Task: estimate the GGA-PBEsol result for rhombohedral PdFe (space group R-3m).
Answer: mass per unit volume 10.10 g/cm^3, nearest-neighbor distance averaged over all atoms 2.648 Å, unit-cell edge length a 2.676 Å, lattice parameter c 12.90 Å and ⟨d⟩ from the Pd site to its 12 NNs 2.662 Å

Q: What does GGA-PBEsol give for cubic Sc2TiAlO6 (space group Fm-3m)?
A: The mass per unit volume is 4.252 g/cm^3, the nearest-neighbor distance averaged over all atoms is 1.984 Å, the unit-cell edge length a is 7.413 Å and the ⟨d⟩ from the Sc site to its 12 NNs is 2.621 Å.